Calculated properties

We ran PBEsol on KAgH₂F₄ [I422] and found that its average volume per atom is 12.0 Å³/atom.